Computed values

Within r2SCAN+rVV10, the etch step *Al + *OH + HF(g) + HF(g) → *Al-F + HF(g) + H2O(g) (HF turning OH into H2O, with a second HF as the proton's relay) on AlN(0001) with 75% of the top-layer Al atoms terminated by OH and 25% by H₂O (supercell cross-section 1.00 nm²) (remark: one edge is a state of the slab's back; other bonds change too; the polar slab has an unscreened field; the surface is metastable, as it has a lower form) is found to have a theoretical gap of the thin slab with its surface states (after the step, with any gaseous product gone) of 3.35 eV. Within PBEsol on HSE06 geometries, an As vacancy (charge +1; 4.8 Å into the In0.5Ga0.5As from the interface; nearest its centre are In at 2.1 Å, In at 2.2 Å and Ga at 3.0 Å) in a stack of Al₂O₃ on In₀.₅Ga₀.₅As(001) (cation-term.) (remark: atoms' shifts narrowly missed their lab check; one small model of the interface; the alloy is an ordered stand-in) is found to have an initial-state In 3d binding-energy shift caused by the defect (one atom 2.1 Å from the defect's centre) of 0.19 eV, an initial-state In 3d binding-energy shift caused by the defect (one atom 2.2 Å from the defect's centre) of 0.25 eV, an initial-state Ga 2p binding-energy shift caused by the defect (one atom 3.0 Å from the defect's centre) of 0.58 eV, an initial-state Ga 2p binding-energy shift caused by the defect (one atom 3.1 Å from the defect's centre) of 0.62 eV, an initial-state As 3d binding-energy shift caused by the defect (one atom 3.9 Å from the defect's centre, the lower in value of 2 sorts there) of 0.20 eV and an initial-state As 3d binding-energy shift caused by the defect (one atom 3.9 Å from the defect's centre, the higher in value of 2 sorts there) of 0.28 eV. gaseous ZrCl3(OCH2CF3)⁻ (doublet, anion of: trichloro(2,2,2-trifluoroethoxo)zirconium) was studied in ωB97X-D3(BJ), where its Hirshfeld charge on the Zr atom equals 0.41 e, its Hirshfeld charge on each Cl atom equals -0.34 e, its Hirshfeld charge on the 2,2,2-trifluoroethoxo ligand equals -0.37 e, its Hirshfeld spin population on the Zr atom equals 0.85, its Hirshfeld spin population on each Cl atom equals 0.04 and its Hirshfeld spin population on the 2,2,2-trifluoroethoxo ligand equals 0.03. Within optB88-vdW//rev-vdW-DF2, H adatom layer on Ti₅Si₃(0001) terminated by both Si and Ti atoms (cell cross-section 1.44 nm^2) (remark: not checked against measurements; its magnetic state may differ from rev-vdW-DF2's; the program warned about an electronic state) is found to have a mean formation energy per adsorbate (20.8 per nm², against H2(g)) of -0.28 eV. atomic B on the Ru/Si-terminated CsCl-type RuSi(110) surface (B areal density 1.4 nm⁻², minimum-energy site) was studied in BEEF-vdW on rescaled rev-vdW-DF2 geometries (remark: the same calculation in rev-vdW-DF2 missed its lab check on pure metals), where its adsorption energy (B taken from gaseous BH3 minus 3/2 H2, negative if exothermic) equals 0.13 eV. A Pt_Ga center in IGZO [P2/m] (cation-ordered structure, total magnetic moment 1 μB for q = +2 and 0 μB for q = +1) was studied in DFT-HSE06, where its transition level above valence band (+2/+1) equals 0.42 eV and its transition level below conduction band (+2/+1) equals 2.60 eV. the reaction BH2N(C(CH3)(NCH3))(CH3)* → Me-amd* + BH2* on Cu(111) (Me-amd: N,N'-dimethylacetamidinate) was studied in optB88-vdW//rev-vdW-DF2 (remark: not checked against measurements), where its reaction energy (each species adsorbed separately) equals 1.08 eV. phosphorus substituted for nickel at the (110) twin boundary in MnP-structured NiSi (areal solute density 1.47 atoms/nm²) was studied in PBEsol + Landauer transport (remark: the same calculation in r2SCAN missed its lab check on pure metals' clean boundaries; may not be converged), where its specific resistance added to the clean boundary's equals 0.46 fΩ m², its specific resistance equals 1.61 fΩ m², its mean electron reflection probability equals 49.8 % and its Landauer conductance per area equals 0.3100 ×10¹⁵ S/m². A C_O-Hᵢ pair in monoclinic zirconium dioxide (defect charge -1, O site with CN = 4, host d(O–Zr) = 2.15–2.27 Å) was studied in DFT-r2SCAN (remark: such values missed their lab check, which had only other elements), where its initial-state Zr 3d binding-energy shift from the perfect crystal (one atom 2.1 Å from the defect's centre) equals -0.71 eV, its initial-state Zr 3d binding-energy shift from the perfect crystal (one atom 2.2 Å from the defect's centre, the lower in value of 2 sorts there) equals -0.64 eV, its initial-state Zr 3d binding-energy shift from the perfect crystal (one atom 2.2 Å from the defect's centre, the higher in value of 2 sorts there) equals -0.48 eV, its initial-state Zr 3d binding-energy shift from the perfect crystal (one atom 2.8 Å from the defect's centre) equals -0.42 eV and its initial-state Zr 3d binding-energy shift from the perfect crystal (one atom 3.3 Å from the defect's centre) equals -0.16 eV. Within r2SCAN on r2SCAN+rVV10 geometries, a C atom (in C8H11O2Si; bonded to 2 C and Si) of reacted SiPh(OMe)3 (split into C8H11O2Si (on O) and CH3O (on Si)) on dehydrated amorphous SiO₂ surface exposing strained silicon atoms and bearing 1.4 free OH groups per square nanometer (surface coverage 0.69 nm⁻²) (remark: one small patch, and a learned potential made the glass; the surface is metastable, as it has a lower form; other products may be lower) is found to have a Bader charge of C (ground state) of -0.58 e, a Bader charge of C (with the core hole, counting its charge) of -1.48 e and an adsorbate's gain of Bader electrons with the core hole (which overstates the charge transfer) of 0.07. Within RPBE//rev-vdW-DF2, the transfer of one CH₃CH(CH₂)CH₃ ligand from adsorbed Ir(CH₃CH(CH₂)CH₃)(CO)₃ onto the Al/Ir-terminated IrAl(110) surface to leave adsorbed Ir(CO)₃ (remark: this method puts whole depositions too far uphill) is found to have a reaction energy (each species adsorbed separately) of -0.34 eV. perovskite SrHfO3 ((110) film at -2% biaxial strain, space group Pnma, pseudocubic axes a ≤ b) was studied in PBEsol on r2SCAN+rVV10 geometries (remark: this method missed its lab check), where its optical permittivity along a equals 4.45, its optical permittivity along b equals 4.45 and its optical permittivity along c equals 4.42. Within r2SCAN+rVV10, a 7-layer stack of H-MoTe2 in AbA BcB CaC AbA BcB CaC AbA stacking (stacking listed bottom to top, anions in uppercase) (remark: not checked against measurements) is found to have an interlayer binding energy (per interface) of 21.73 meV/Å², an electrostatic potential step (vacuum above minus below) of -317.7 mV and an out-of-plane 2D polarization (positive upward) of -2.813 pC/m. An O atom (bonded to 2 In, 1 Ga and 1 Zn; to 2 In and 1 Ga without the defect; 2.63 Å from the defect) at an O vacancy holding one H (charge +1; as H on metal; the missing O was bonded to 1 In, 1 Ga and 1 Zn; nearest metals Ga at 2.0 Å, Zn at 2.0 Å, In at 2.2 Å, In at 3.2 Å and In at 3.3 Å) in amorphous InGaZnO_x (In/Ga/Zn molar ratio 4/2/3) was studied in LAK on r2SCAN geometries (remark: such values missed their lab check; a learned potential made the glass; includes a lasting rearrangement of the glass), where its quadrupole coupling C_Q of ¹⁷O equals 4.04 MHz. An In atom (bonded to 5 O; 3.16 Å from the defect) at interstitial H (charge -1; as H on metal; nearest metals Zn at 1.7 Å, In at 2.1 Å, Zn at 2.3 Å, Ga at 2.6 Å and In at 3.2 Å) in amorphous InGaZnO_x (In/Ga/Zn molar ratio 1/1/2) was studied in LAK on r2SCAN geometries (remark: such values missed their lab check, which had only other elements; a learned potential made the glass; usually not the lowest form at this charge), where its quadrupole coupling C_Q of ¹¹⁵In equals -164 MHz. Within PBEsol ΔSCF on r2SCAN geometries, an In_Zn-Mg_Zn pair in zinc oxide (charge +1, atom: O with 1 Mg at 1.99 Å, 2 Zn at 2.01 Å and 1 In at 2.06 Å, 2.0 Å from the defect) (remark: such values missed their lab check) is found to have a core-level O 1s binding-energy shift (relative to the perfect crystal) of 0.68 eV. the gas-phase dissociative ionization e⁻ + Sn(tBu) → Sn + tBu⁺ + 2 e⁻ was studied in r2SCAN-D4//ωB97X-D3(BJ) (remark: not checked against measurements; an atom's spin-orbit lowering may be too small), where its thermochemical threshold energy at 0 K equals 8.34 eV. hydrogen interstitial defect in amorphous In-Ga-Zn oxide of metal composition In:Ga:Zn = 3:2:1 (structure 2, 174 atoms per cell, EF = EC, μ = ½E(H₂)) was studied in DFT-r2SCAN (remark: a learned potential made the glass; the activation energy is too high, to judge by measurements), where its lowest formation energy plus long-range migration barrier (charge +1) equals -0.17 eV. Within PBE0-D3(BJ) on r2SCAN+rVV10 geometries, the reaction Si-C + H2O → Si-OH + H-C of one molecule with one Si-C bond in organosilicate glass (SiCOH) with CH2 as a quarter of its bridges (modelled as Si32C16O48H32) (at one 1.87 Å bond picked for a low product, with the attacked Si bonded to 2 O and 2 C, and the leaving C to 2 H and 2 Si at angles of 107°, 111° and 116° to the bond) (remark: not checked against measurements; the glass is a bond-switching model) is found to have an energy of the molecule beside the bond before it reacts (relative to the free gas and the empty glass) of -0.48 eV. the gas-phase reaction VO(OH)₃⁻ → VO(OH)₂ + OH⁻ was studied in ωB97M-V//ωB97X-D3(BJ) (remark: not checked against measurements; unsure, as CCSD(T) disagrees), where its dissociation energy at 0 K equals 3.83 eV. the gas-phase dissociative electron attachment e⁻ + MoO2(acac)2 → MoO(acac)2⁻ + O (acac: acetylacetonato) was studied in PBE0-D3(BJ)//ωB97X-D3(BJ) (remark: not checked against measurements; a ground state's spin is unsure), where its thermochemical threshold energy at 0 K equals 4.39 eV. The etch step F2(g) → F (on a further Ge and a further Ge) + F (on its neighbour Si), with the surface's Ge-Ge parted (the first reaction of F2 near the Ge-Si back bond of (*Si)2GeF2; once the site has reacted with 1 F2) on F-terminated Si₀.₅Ge₀.₅(100)-(2×1) surface with one F per dimer atom (Ge site with initial d(Ge–F) = 1.72, 1.77 Å and d(Ge–Si) = 2.39, 2.40 Å, 1.22 nm² supercell) was studied in rev-vdW-DF2//r2SCAN+rVV10 (remark: r2SCAN+rVV10 missed its lab check on barriers; another bond may react more easily; one random arrangement of the alloy; the saddle may be that of another motion), where its activation barrier (from the adsorbed state) equals 0.04 eV, its transition-state energy (relative to the separated reactants) equals -0.11 eV, its reverse barrier equals 5.09 eV and its overall barrier (largest rise from any state to a later one) equals 0.04 eV. gaseous ZnMe(OAc) (name: (acetato)(methyl)zinc) was studied in B2GP-PLYP-D3(BJ)//ωB97X-D3(BJ) (remark: not checked against measurements; the ion is at best metastable), where its adiabatic electron affinity equals -0.05 eV and its anion vertical detachment energy equals 1.02 eV. Within rev-vdW-DF2, H_ad on NiSi₂(111) (Si termination) (H areal density 2.0 nm⁻², minimum-energy site) (remark: this method missed its lab check on pure metals) is found to have an adsorption energy (H taken from gaseous ½ H2, negative if exothermic) of -0.30 eV.